{"formula": "rhombohedral CaBi2MnO6", "sg": "#146", "xc": "r2SCAN+U shifted to the HSE06 gap", "zero-frequency electronic refractive index": 2.44, "electronic contribution to the dielectric constant": 5.95, "refractive index at 589 nm": 2.58, "optical anisotropy Δn in the long-wavelength limit": 0.063, "optical anisotropy Δn (589 nm)": 0.087, "Abbe number Vd": 12}
{"formula": "CuSe3O9", "sg": "Cc", "xc": "r2SCAN shifted to the HSE06 gap", "zero-frequency electronic refractive index": 1.78, "electronic contribution to the dielectric constant": 3.17, "refractive index at 589 nm": 1.82, "optical anisotropy Δn in the long-wavelength limit": 0.114, "optical anisotropy Δn (589 nm)": 0.127, "Abbe number Vd": 31}
{"formula": "AlNpF6", "sg": "Fm-3m", "xc": "r2SCAN shifted to the HSE06 gap", "zero-frequency electronic refractive index": 1.40, "electronic contribution to the dielectric constant": 1.97, "refractive index at 589 nm": 1.41, "Abbe number Vd": 62, "absorption threshold for vertical transitions at α = 1 μm⁻¹ [eV]": 5.52, "calculated onset–gap separation (E_onset − E_gap) [eV]": 1.82}
{"formula": "tetragonal Na2Pa2O5Cl2", "sg": "#139", "xc": "r2SCAN shifted to the HSE06 gap", "zero-frequency electronic refractive index": 1.81, "electronic contribution to the dielectric constant": 3.27, "refractive index at 589 nm": 1.84, "optical anisotropy Δn in the long-wavelength limit": 0.024, "optical anisotropy Δn (589 nm)": 0.026, "Abbe number Vd": 34}
{"formula": "pyrite-type cobalt phosphosulphide", "xc": "r2SCAN shifted to the HSE06 gap", "zero-frequency electronic refractive index": 3.81, "electronic contribution to the dielectric constant": 14.5, "refractive index at 589 nm": 4.49, "absorption threshold for vertical transitions at α = 1 μm⁻¹ [eV]": 2.46, "calculated onset–gap separation (E_onset − E_gap) [eV]": 0.39, "absorption threshold for vertical transitions at α = 10 μm⁻¹ [eV]": 2.66}
{"formula": "columbite-type nickel(II) niobate", "xc": "r2SCAN+U shifted to the HSE06 gap", "zero-frequency electronic refractive index": 2.27, "electronic contribution to the dielectric constant": 5.16, "refractive index at 589 nm": 2.35, "optical anisotropy Δn in the long-wavelength limit": 0.106, "optical anisotropy Δn (589 nm)": 0.116, "Abbe number Vd": 24}
{"formula": "trigonal RbPd2Se3", "sg": "#164", "xc": "r2SCAN+rVV10 shifted to the HSE06 gap", "zero-frequency electronic refractive index": 3.20, "electronic contribution to the dielectric constant": 10.3, "refractive index at 589 nm": 3.46, "optical anisotropy Δn in the long-wavelength limit": 0.816, "optical anisotropy Δn (589 nm)": 0.299, "absorption threshold for vertical transitions at α = 1 μm⁻¹ [eV]": 1.35}
{"formula": "Ni(VO)2(PO4)2", "sg": "P21/c", "xc": "r2SCAN+U shifted to the HSE06 gap", "zero-frequency electronic refractive index": 1.91, "electronic contribution to the dielectric constant": 3.65, "refractive index at 589 nm": 1.96, "optical anisotropy Δn in the long-wavelength limit": 0.215, "optical anisotropy Δn (589 nm)": 0.241, "Abbe number Vd": 26}
{"formula": "triclinic C24H26N4O14Zn", "sg": "#2", "xc": "r2SCAN+rVV10 shifted to the HSE06 gap", "zero-frequency electronic refractive index": 1.79, "electronic contribution to the dielectric constant": 3.20, "refractive index at 589 nm": 1.85, "optical anisotropy Δn in the long-wavelength limit": 0.462, "optical anisotropy Δn (589 nm)": 0.548, "Abbe number Vd": 15}
{"formula": "tetragonal Ba3O(CO4)", "sg": "#140", "xc": "r2SCAN shifted to the HSE06 gap", "zero-frequency electronic refractive index": 1.89, "electronic contribution to the dielectric constant": 3.56, "refractive index at 589 nm": 1.91, "optical anisotropy Δn in the long-wavelength limit": 0.000, "optical anisotropy Δn (589 nm)": 0.001, "Abbe number Vd": 45}
{"formula": "monoclinic Ba2CuMnAl2F14", "sg": "#15", "xc": "r2SCAN+U shifted to the HSE06 gap", "zero-frequency electronic refractive index": 1.48, "electronic contribution to the dielectric constant": 2.18, "refractive index at 589 nm": 1.49, "optical anisotropy Δn in the long-wavelength limit": 0.028, "optical anisotropy Δn (589 nm)": 0.033, "Abbe number Vd": 89}
{"formula": "orthorhombic Cs2ZnSe2", "sg": "#72", "xc": "r2SCAN+rVV10 shifted to the HSE06 gap", "zero-frequency electronic refractive index": 2.09, "electronic contribution to the dielectric constant": 4.35, "refractive index at 589 nm": 2.18, "optical anisotropy Δn in the long-wavelength limit": 0.090, "optical anisotropy Δn (589 nm)": 0.105, "Abbe number Vd": 14}
{"formula": "triclinic Mn3Fe5O12", "sg": "#1", "xc": "r2SCAN+U shifted to the HSE06 gap", "zero-frequency electronic refractive index": 2.33, "electronic contribution to the dielectric constant": 5.45, "refractive index at 589 nm": 2.57, "optical anisotropy Δn in the long-wavelength limit": 0.092, "optical anisotropy Δn (589 nm)": 0.176, "absorption threshold for vertical transitions at α = 1 μm⁻¹ [eV]": 2.24}
{"formula": "orthorhombic C8H6Br2O", "sg": "#19", "xc": "r2SCAN+rVV10 shifted to the HSE06 gap", "zero-frequency electronic refractive index": 1.84, "electronic contribution to the dielectric constant": 3.37, "refractive index at 589 nm": 1.90, "optical anisotropy Δn in the long-wavelength limit": 0.298, "optical anisotropy Δn (589 nm)": 0.349, "Abbe number Vd": 18}
{"formula": "monoclinic KFe3(HPO4)2(H2PO4)F2", "sg": "#15", "xc": "r2SCAN+U shifted to the HSE06 gap", "zero-frequency electronic refractive index": 1.61, "electronic contribution to the dielectric constant": 2.59, "refractive index at 589 nm": 1.62, "optical anisotropy Δn in the long-wavelength limit": 0.036, "optical anisotropy Δn (589 nm)": 0.038, "Abbe number Vd": 61}
{"formula": "monoclinic Gd4OsCl4", "sg": "#15", "xc": "r2SCAN+rVV10 shifted to the HSE06 gap", "zero-frequency electronic refractive index": 2.97, "electronic contribution to the dielectric constant": 8.80, "refractive index at 589 nm": 3.49, "optical anisotropy Δn in the long-wavelength limit": 0.216, "optical anisotropy Δn (589 nm)": 0.818, "absorption threshold for vertical transitions at α = 1 μm⁻¹ [eV]": 1.16}
{"formula": "monoclinic Na2YScS4", "sg": "#10", "xc": "r2SCAN shifted to the HSE06 gap", "zero-frequency electronic refractive index": 2.26, "electronic contribution to the dielectric constant": 5.13, "refractive index at 589 nm": 2.39, "optical anisotropy Δn in the long-wavelength limit": 0.133, "optical anisotropy Δn (589 nm)": 0.172, "Abbe number Vd": 13}
{"formula": "monoclinic TlGeF5", "sg": "#15", "xc": "r2SCAN shifted to the HSE06 gap", "zero-frequency electronic refractive index": 1.61, "electronic contribution to the dielectric constant": 2.58, "refractive index at 589 nm": 1.63, "optical anisotropy Δn in the long-wavelength limit": 0.028, "optical anisotropy Δn (589 nm)": 0.033, "Abbe number Vd": 42}
{"formula": "rhombohedral Mn2Fe3W(PO4)6", "sg": "#146", "xc": "r2SCAN+U shifted to the HSE06 gap", "zero-frequency electronic refractive index": 1.87, "electronic contribution to the dielectric constant": 3.49, "refractive index at 589 nm": 1.99, "optical anisotropy Δn in the long-wavelength limit": 0.036, "optical anisotropy Δn (589 nm)": 0.143, "absorption threshold for vertical transitions at α = 1 μm⁻¹ [eV]": 2.23}
{"formula": "DyCdInCl6", "sg": "P-31c", "xc": "r2SCAN+rVV10 shifted to the HSE06 gap", "zero-frequency electronic refractive index": 1.85, "electronic contribution to the dielectric constant": 3.42, "refractive index at 589 nm": 1.90, "optical anisotropy Δn in the long-wavelength limit": 0.004, "optical anisotropy Δn (589 nm)": 0.003, "Abbe number Vd": 22}
{"formula": "monoclinic Sr3CaBr6Cl2", "sg": "#12", "xc": "r2SCAN+rVV10 shifted to the HSE06 gap", "zero-frequency electronic refractive index": 1.71, "electronic contribution to the dielectric constant": 2.94, "refractive index at 589 nm": 1.74, "optical anisotropy Δn in the long-wavelength limit": 0.029, "optical anisotropy Δn (589 nm)": 0.031, "Abbe number Vd": 37}
{"formula": "monoclinic BiCuGe2O6", "sg": "#15", "xc": "r2SCAN shifted to the HSE06 gap + SOC", "zero-frequency electronic refractive index": 2.07, "electronic contribution to the dielectric constant": 4.28, "refractive index at 589 nm": 2.19, "optical anisotropy Δn in the long-wavelength limit": 0.114, "optical anisotropy Δn (589 nm)": 0.205, "absorption threshold for vertical transitions at α = 1 μm⁻¹ [eV]": 2.40}
{"formula": "triclinic CsBaCo2Br8", "sg": "#2", "xc": "r2SCAN+U+rVV10 shifted to the HSE06 gap", "zero-frequency electronic refractive index": 1.94, "electronic contribution to the dielectric constant": 3.76, "refractive index at 589 nm": 1.88, "optical anisotropy Δn in the long-wavelength limit": 0.230, "optical anisotropy Δn (589 nm)": 0.550, "absorption threshold for vertical transitions at α = 1 μm⁻¹ [eV]": 1.15}
{"formula": "rhombohedral Cs2VW3O12", "sg": "#166", "xc": "r2SCAN+U shifted to the HSE06 gap", "zero-frequency electronic refractive index": 2.21, "electronic contribution to the dielectric constant": 4.89, "refractive index at 589 nm": 2.32, "optical anisotropy Δn in the long-wavelength limit": 0.139, "optical anisotropy Δn (589 nm)": 0.170, "absorption threshold for vertical transitions at α = 1 μm⁻¹ [eV]": 2.46}